formula  case  theory  remark  a lattice parameter [angstrom]  unit-cell parameter b [angstrom]  c lattice parameter [angstrom]
polar orthorhombic (Pca21) ZrO2 with Mg on 6.25% of the cation sites and compensating vacancies on 3.12% of the O sites  (111) film at 0% biaxial strain, one quasi-random Zr30Mg2O62 cell  r2SCAN+rVV10  not checked against measurements  5.235  5.046  5.101
polar orthorhombic (Pca21) HfO2 with Ca on 6.25% of the cation sites and Mo on 6.25% of the cation sites  0 GPa, Hf28Ca2Mo2O64 quasirandom supercell, single configuration  r2SCAN  not checked against measurements  5.258  5.041  5.072